First-principles data

[r2SCAN+SOC] Ag2Cl6NaTl (space group R3) (remark: doubtful): hole eff. mass (directional harmonic avg.) = 2.202 m_0
[hybrid DFT (HSE06)] O8SSeTe2 (space group Cm): calculated band gap = 4.22 eV
[SevenNet-0 (machine-learned potential)] ZnCdH2O2F2 (space group Pm): enthalpy of formation = -1.59 eV atom⁻¹
[SevenNet-0 (machine-learned potential)] B2CdO6Sr2 (space group C2/m): Voigt–Reuss–Hill shear modulus = 35.84 GPa, VRH-averaged elastic modulus E = 94.19 GPa, Γ-point frequency of the computational cell's topmost phonon branch = 1219 cm-1, Poisson's ratio from the Hill-averaged bulk and shear moduli = 0.314, speed of sound (longitudinal, polycrystalline) = 5.261 km s⁻¹, transverse acoustic velocity v_T in polycrystalline form = 2.739 km s⁻¹
[SCAN] YAuZnAl2 (space group I4mm): density of states within about 0.2 eV of the Fermi energy = 0.355 states/eV per atom
[PBEsol+U] AgOSc (space group P4/nmm), lattice parameters set to LuAgO values: density of states within about 0.2 eV of the Fermi energy = 0.304 states/eV per atom
[DFT (r2SCAN)] Ni5Zr (space group Cmmm): ρ = 8.847 g cm⁻³, average distance from each atom to its closest neighbor = 2.492 angstrom, cell parameter a = 3.666 angstrom, b lattice parameter = 10.71 angstrom, lattice constant c = 3.677 angstrom, Zr-site bond length averaged over the 12 nearest neighbours = 2.610 angstrom
[DFT (r2SCAN)] AlLaSi2 (space group P-3m1): density of states within about 0.2 eV of the Fermi energy = 0.288 states/eV per atom